Computed values

wurtzite GaN with Ca on 8.33% of the cation sites and Ti on 8.33% of the cation sites, (0001) film at 0% biaxial strain, one quasi-random Ga40Ca4Ti4N48 cell
functional: r2SCAN+rVV10
effective coordination number (ECN) of Ga: 3.9
mean bond length around Ga: 1.949 Å
effective coordination number (ECN) of Ca: 4.0
mean bond length around Ca: 2.254 Å
effective coordination number (ECN) of Ti: 3.9
mean bond length around Ti: 1.941 Å

wurtzite GaN co-doped with Sr (8.33% of cation sites) and Hf (8.33% of cation sites), cell and ions relaxed to zero stress, single Ga40Sr4Hf4N48 SQS cell
functional: r2SCAN+rVV10
effective coordination number (ECN) of Ga: 3.9
mean bond length around Ga: 1.956 Å
effective coordination number (ECN) of Sr: 4.0
mean bond length around Sr: 2.393 Å
effective coordination number (ECN) of Hf: 4.1
mean bond length around Hf: 2.064 Å